Task: estimate the HSE06 hybrid DFT result for yttrium indium aluminum nitride (YIn2AlN4) (#25).
Answer: atomic volume 14.5 Å³/atom